- 2H-WSe2 (space group P63/mmc), Ni on W's site: DD-RSH-CAM nearest-neighbour Ni–Se distance, charge state +1 2.45 Å, distance of the Ni atom from the lattice site, charge +1 0.24 Å, nearest-neighbour Ni–Se distance, charge state 0 2.43 Å, distance of the Ni atom from the lattice site, charge 0 0.32 Å, nearest-neighbour Ni–Se distance, charge state -1 2.46 Å, distance of the Ni atom from the lattice site, charge -1 0.20 Å